Computed values

| formula | space group | system | theory | remark | volume [Å³/atom] |
|---|---|---|---|---|---|
| BiSn$_2$Ga$_2$Zn$_2$Sb$_5$ | #5 | - | HSE06 | - | 31.4 |
| HgRbLiTe | #216 | - | SCAN | - | 32.1 |
| ClF | #14 | - | PET-OMat-S+D3(BJ) (machine-learned potential) | doubtful: it relaxed to a cell whose proportions differ from the given one's by over 8% | 19.4 |
| SnPb$_3$S$_4$ | #123 | - | r2SCAN | - | 26.2 |
| GaAgPt$_2$ | #123 | - | PET-OMAD-S (machine-learned potential) | - | 15.1 |
| Ag2In2Se3S | Pm | - | PET-OMat-S (machine-learned potential) | - | 28.3 |
| Li$_3$Cs$_2$At$_5$ | #12 | under biaxial strain of +3.6% in the (100) plane | optB88-vdW | - | 43.9 |
| Sn$_2$CuNiCo | #156 | - | PET-OMat-S (machine-learned potential) | - | 16.1 |
| SrCd2Ag3 | P6/mmm | - | PBEsol | - | 22.1 |
| PbGeSi | C2/m | - | PBEsol | - | 26.8 |
| MoTiNb$_2$ | #12 | - | r²SCAN+SOC | - | 17.0 |
| Zn$_2$TeSe | #115 | - | Stillinger-Weber (force field) | - | 25.6 |
| PbAlPt | #216 | - | TPSS | - | 21.4 |
| GaAu$_2$BaGe | #119 | under biaxial strain of -0.75% in the (110) plane | SevenNet-0 (machine-learned potential) | - | 23.9 |
| AlHf$_2$SiGe | #44 | - | optPBE-vdW | - | 17.6 |
| KLiS | P-6m2 | - | r2SCAN | - | 22.9 |